Computed values

[RPBE] carbon substituted on a Si site at the CSL interface between C54-type TiSi₂(001) and Si-terminated 3C-SiC(111), 1 solute atom/0.59 nm², supercell matching 3:7 surface cells, rotation θ = 10.7°, ε(SiC) = 1.6%, 1%, with a < b < c (remark: not checked against measurements; an idealized interface, with no sites tried inside the SiC; the solute relaxes over 1 Å off that site): segregation energy from its most stable form, off the lattice sites beside an empty Si site, in bulk TiSi2 (negative if bound) (most stable site) = -2.34 eV